Calculated properties

hexagonal Fe₃VScY (space group P6₃mc, #186)
functional: r²SCAN
K0: 87 GPa

Cu2SiS3 (space group Cmc21)
functional: r²SCAN
K0: 88 GPa

tetragonal Ag₂SrO₂ (space group I4₁/amd, #141)
functional: r²SCAN
K0: 72 GPa

tetragonal CoFeGe₄ (space group P4/nbm, #125)
functional: r²SCAN
K0: 114 GPa

rhombohedral Fe₄Cu₃BiO₁₂ (space group R3̄, #148)
functional: r²SCAN
K0: 203 GPa

orthorhombic ReYN₃ (space group Pnma, #62)
functional: r²SCAN
K0: 273 GPa

CrTiN (space group P4/nmm)
functional: r²SCAN
K0: 189 GPa

CuAu-I AlInAs₂
functional: r²SCAN+rVV10
K0: 69 GPa

hexagonal CdPo (space group P6₃mc, #186)
functional: r²SCAN
K0: 35 GPa

rhombohedral V₆MnMg₇O₁₄ (space group R3̄, #148)
functional: r²SCAN+U
K0: 173 GPa

Zn9Be2Mn2As2Te10 (space group P3m1)
functional: r²SCAN+rVV10
K0: 55 GPa

orthorhombic Ba₃SiO (space group Pnma, #62)
functional: r²SCAN+rVV10
K0: 43 GPa